According to r2SCAN+U, CoVSiO5 in Cc, #9 has a crystal density of 4.05 g/cc.